Within a mean-field microkinetic model on optB88-vdW//rev-vdW-DF2 (worse than guessing on published processes), thermal ALD of ruthenium films on Ru(10-15) from the amidinate precursor Ru(Me-amd)2(CO)2 with Si2H6 as the second reactant (doses: 10 Pa for 2 s then 100 Pa for 10 s, with 5 s purges, Me-amd: N,N'-dimethylacetamidinate) (remark: this model missed its lab check; every site acts as a step edge in the model; the precursor already loosens a ligand as it lands; the model has no sink for the precursor's carbon, so any that stays limits growth; saturation is unsure, as dense layers rebuild the surface; self-limited growth, with solid Ru2Si3 favoured; growth that counts as self-limited may still rise with the dose) is found to have a net per-cycle Ru growth at 400 °C of 0.15 atoms/nm².